compound	space group	system	method	result
Pd8Te	I4/mmm	-	DFT (r2SCAN)	compression modulus 170 GPa
RbBC8	P-62m	(10-11) surface plane	r²SCAN+rVV10	surface energy 1.30 J/m^2
BaZnTi2N4	P-62c	-	DFT (r2SCAN)	V/N 16.9 Å³/atom
K3Na(SeS)(CO3)	P1	-	DFT (r2SCAN)	V/N 22.1 Å³/atom
TaWNi6	Pmm2	-	PBEsol+DMFT at 600 K with a fixed double counting, paramagnetic	calculated paramagnetic-phase band gap from dynamical mean-field theory 0.0 eV; m*/m_DFT from DMFT 1.22; Sommerfeld coefficient γ per formula unit from DMFT 12.7 mJ/(mol K²); maximum DMFT instantaneous local moment √⟨m_z²⟩ 1.04 μ_B; largest long-lived local moment of the paramagnet along a single axis from dynamical mean-field theory 0.06 μ_B
HfMn2H2	I-4	-	DFT (r2SCAN)	V/N 10.7 Å³/atom
Mn2InTiTe5	Cmcm	-	r²SCAN+rVV10	maximum local magnetic moment 4.33 μ_B; saturation magnetisation μ_0M_s 0.49 T; abs(P(E_F)) 75 %; energy by which FM order is favored over the best competing order 10 meV per magnetic atom
Ca2PN3	Cmce	-	DFT (r2SCAN)	net magnetization 0.00 μB per atom
C3H	R-3m	-	r²SCAN+rVV10	compression modulus 131 GPa
Ca4NiO5	Pmmn	-	r²SCAN+U	calculated density 3.91 g/cm^3; E_compound − E_competing phases 43 meV per atom
Mg7Zn2Fe21O39N	Cm	-	hybrid DFT (HSE06)	calculated band gap E_g 2.12 eV
Cs4AuInSn3	P1	-	HSEsol	calculated direct band gap 0.81 eV; calculated SOC-corrected band gap 0.72 eV; calculated density 4.46 g/cm^3; E_compound − E_competing phases 49 meV per atom
BaSrZrO4	Cm	-	DFT (r2SCAN)	formation enthalpy -3.39 eV per atom
NaLi2Ti3H3F18	P1	-	DFT (r2SCAN)	net magnetization 0.00 μB per atom
CoSnGe	P21	-	DFT (r2SCAN)	maximum local magnetic moment 1.09 μ_B; saturation magnetisation μ_0M_s 0.01 T; abs(P(E_F)) 58 %; energy by which FM order is favored over the best competing order -39 meV per magnetic atom
Be4SiN4	Pmma	-	diffusion Monte Carlo on cohesion (with LDA's fixed nodes)	E_coh (DMC) 5.42 eV per atom